Calculated properties

According to GGA-PBE, rock-salt MnTe (Fm-3m) (remark: not the ground state) has a B$_0$ of 45 GPa. In experiments on MnTe (P63/mmc), the bulk modulus is 54 GPa.